DFT results

r2SCAN predicts that Pt2GaSi (Pmmn) has a width of the photon-energy range with hyperbolic dispersion of 0.24 eV and a mean imaginary dielectric constant ε₂ due to interband transitions at wavelengths of 800 to 2500 nm of 14.

r2SCAN predicts that SnAlY (Cmcm, orthorhombic) has a Sn-site V_zz of 10.7 ×10²¹ V/m² and an electric field gradient asymmetry η at the tin nucleus of 0.06.

r2SCAN gives ZrBaN₂ (P4/nmm, tetragonal) an in-plane (ab) hole effective mass of 0.42 mₑ and a m_h* (∥ c) of 4.7 mₑ.

r2SCAN predicts that TlN₂O₆ (P1, triclinic) has a formation energy per atom of -0.42 eV per atom.

r2SCAN predicts that ordered Hf₀.₂Ti₀.₈Ru (P4/mmm, tetragonal) has an Im ε_inter at ħω = 0.5 eV of 14, an Im ε_inter at ħω = 0.75 eV of 19, an Im ε_inter at ħω = 1 eV of 18, an Im ε_inter at ħω = 1.25 eV of 17, an Im ε_inter at ħω = 1.5 eV of 19 and an Im ε_inter at ħω = 2 eV of 36.

r²SCAN+rVV10 predicts that PbNaCs₂Br₅ (Cmc2₁, orthorhombic) has a cell volume per atom of 37.2 Å³/atom.

r²SCAN+rVV10 gives PaCuBaSe₄ (P2₁/m, monoclinic) a minimum Cu–Se interatomic distance of 2.33 Å, a minimum Pa–Se interatomic distance of 2.74 Å and a minimum Ba–Se interatomic distance of 3.09 Å.

HSE06 gives CsRb4H5 (Immm) a calculated energy gap of 3.61 eV.

r2SCAN predicts that Mn₄ZnSe₈ (F-43m, cubic) has a N(E_F) of 0.34 per eV per atom.

r2SCAN gives GaNbFe₂ (P4/mmm, tetragonal) an Im ε_inter at ħω = 0.5 eV of 38, an Im ε_inter at ħω = 0.75 eV of 37, an Im ε_inter at ħω = 1 eV of 40, an Im ε_inter at ħω = 1.25 eV of 30, an Im ε_inter at ħω = 1.5 eV of 37 and an Im ε_inter at ħω = 2 eV of 31.

r2SCAN gives In₂S₃ (Fddd, orthorhombic) a minimum In–S interatomic distance of 2.57 Å.

r²SCAN+rVV10 gives C₃H₈O₆P₂Zn (P2₁/c, monoclinic) a m_h* (∥ c) of 0.96 mₑ, a b-axis hole mass m_h,b of 5.7 mₑ and an effective hole mass m_h along the reciprocal axis a* of 24 mₑ.

r2SCAN predicts that Ru₄ZrSc₅ (P4/mmm, tetragonal) has an average net Bader charge per Sc atom of 1.43 e, an average net Bader charge per Zr atom of -0.50 e and an average net Bader charge per Ru atom of -1.66 e.

r²SCAN shifted to the HSE06 gap gives CaSr₂TeO₆ (R-3, rhombohedral) a n(E ⊥ c) at 589 nm of 1.85 and a refractive index n_c at 589 nm of 1.83.

r2SCAN gives La2NbO5 (I4/m) a La 5d electron count per atom (filled states) of 1.1, a La 5d-band center vs. VBM (occupied states) of -2.80 eV, a La 4f electron count per atom (filled states) of 0.2, a La 4f-band center vs. VBM (occupied states) of -1.75 eV, a Nb 4d electron count per atom (filled states) of 2.9 and a Nb 4d-band center vs. VBM (occupied states) of -3.21 eV.

r²SCAN+rVV10 shifted to the HSE06 gap predicts that K2BaO2 (P-3m1) has an E_onset (direct absorption, α = 1/μm) of 4.18 eV, a calculated onset–gap separation (E_onset − E_gap) of 0.42 eV, an E_onset (direct absorption, α = 10/μm) of 4.53 eV, a 589 nm absorption coefficient due to k-conserving transitions of 0.00 per μm and a theoretical maximum power conversion efficiency of a 0.5 μm thick solar cell from direct absorption of 0.0 %.